trigonal Sc₂YLaO₆ (P3̄m1), +1.8% shear deformation between [112̄0] and [0001] by DFT (PBEsol) → average nearest-neighbour interatomic distance 2.101 Å, minimum first-shell distance around O 2.012 Å, longest O–neighbour distance in the first coordination sphere 2.104 Å
cubic ordered HgSe₀.₂₅Te₀.₇₅ (P4̄3m), -3.6% axial strain along [111] at fixed cross-section by DFT (PBE) → average nearest-neighbour interatomic distance 2.757 Å, minimum first-shell distance around Se 2.704 Å